{"compound": "C₁₂H₈CuIN₂", "space_group": "P1̄", "method": "r2SCAN+rVV10", "convex hull distance ΔE_hull [meV/atom]": 197, "crystal binding energy relative to isolated atoms [eV/atom]": 5.27, "mass density [g cm⁻³]": 2.27, "E_form (SOC) [eV/atom]": -0.001}